Computed values

Calculations on Au$_6$Mn$_5$ in Immm with DFT (PBEsol) (remark: not the ground state) yield a volume per atom of 16.3 Å³/atom.